Simulation summary

Q: What does r2SCAN+rVV10 give for Mn2CrSe6 (space group C2/m)?
A: The shear modulus is 14.4 GPa, the Young's modulus is 38.4 GPa, the Poisson ratio is 0.33, the density is 5.51 g/cm³, the hydrostatic bulk modulus is 34.3 GPa and the universal anisotropy index is 4.6.

Task: estimate the DFT-r2SCAN result for CoNi (space group Pnma, #62).
Answer: elastic constant (C44) 116 GPa, elastic constant (C55) 123 GPa and elastic constant (C66) 64.9 GPa

Q: What does DFT-r2SCAN give for V₂Ni₉Cu (space group P4/mmm, #123)?
A: The unscreened plasma energy of free electrons is 2.42 eV, the least unscreened plasma energy over polarisations is 1.94 eV, the lowest plasmon is 10.93 eV, the plasmonic quality −ε1/ε2 at 633 nm is 0.25, the sunlight absorbed by an opaque piece is 30 % and the daylight through a 10 nm film is 10 %.

Q: What does DFT-r2SCAN give for La₂GdMg₃Ir₂Pd (space group Amm2, #38)?
A: The resistivity times mean free path along worst axis is 29.6 ×10⁻¹⁶ Ω m² and the spin polarisation of current is -3 %.